Calculated properties

B2GP-PLYP-D3(BJ)//ωB97X-D3(BJ) gives the dissociative attachment of a free electron to NbH₂ (gas phase, products NbH⁻ and H) (remark: not checked against measurements; a ground state's spin is unsure; spin-contaminated) a thermochemical threshold energy at 0 K of 2.04 eV.